Computed values

When La8 N1 S3 Se4 (space group #166) is calculated with r2SCAN+rVV10, the 5d orbital population per La atom (occupied states) is 1.8, the barycentre of the filled part of the La 5d band referenced to the Fermi energy is -2.94 eV, the 4f orbital population per La atom (occupied states) is 0.2, the barycentre of the filled part of the La 4f band referenced to the Fermi energy is -2.46 eV, the 2p orbital population per N atom (occupied states) is 4.0 and the barycentre of the filled part of the N 2p band referenced to the Fermi energy is -2.95 eV.